Calculated properties

Calculations on CuIn₂LiSeTe₃ (Cm) with hybrid DFT (HSE06) yield a ρ of 5.271 g/cm3, a ⟨dNN⟩ of 2.571 Å, a unit-cell parameter a of 8.845 Å, a cell length b of 8.717 Å, a cell length c of 7.597 Å and a cell angle beta (conventional cell) of 125.0 degrees. With GLLB-SC, we obtain for CaBi2TiO6 (R3) (at 6 GPa) a computed band gap of 4.74 eV. With r2SCAN+D3(BJ), we obtain for GaV₂ (I4/mmm) a formation energy per atom of -0.26 eV per atom. With DFT (PBEsol), we obtain for Ca₃F₂Sn (Cmcm) (+1.6% biaxial strain in the (001) plane) (remark: doubtful) a low-frequency dielectric constant of 25.2.